Simulation summary

## α-cristobalite SiO2(101) slab with 4.9 single Si–OH groups per square nanometer of surface, reaction O-SiCl3* + OH → O-SiCl2(OH)* + Cl (ligand's substitution by a radical; following O-H* + SiCl4 → O-SiCl3* + HCl; the grafted Si is bonded to one O of the surface), 1.63 nm² supercell
RPBE//r2SCAN+rVV10 results
remark: not checked against measurements; a barrierless path may exist; a lower path may exist
transition-state energy above the adsorbed reactants: 0.12 eV
transition-state energy relative to the separated reactants: 0.13 eV
E_a,rev (from adsorbed products): 1.15 eV
overall energy barrier including desorption (largest rise from any state to a subsequent one): 0.15 eV